First-principles data

HSE06 hybrid DFT gives BaFePdP2 in F222 a N(E) within ~0.4 eV of E_F of 0.356 states/eV per atom and a max. atomic spin moment m_s of 3.254 μ_B.

r2SCAN meta-GGA predicts that InAlGa4Y2N8 in #38 has a mass per unit volume of 5.546 g/cm3, a mean nearest-neighbor separation of 1.988 Å, an a of 6.793 Å, a unit cell dimension b of 6.718 Å, a lattice parameter c of 9.324 Å and a ⟨d⟩ from the In site to its 4 NNs of 2.130 Å.

r2SCAN meta-GGA predicts that Pt2ZnAl2 in P-3m1 (at 8 GPa) has a bulk elastic modulus of 198 GPa.

PET-OMat-S (machine-learned potential) predicts that Ca2IrNi3P4 in P-4m2 has an average volume per atom of 14.9 Å³ per atom.